{"formula": "tetragonal BaSnSO2", "sg": "P4/mmm", "xc": "RPA@r²SCAN", "remark": "doubtful: the cell and its end members may not have kept one structure", "E_mix (ref. BaSnO3 and BaSnS3, both Pm-3m) [meV/atom]": 205.2}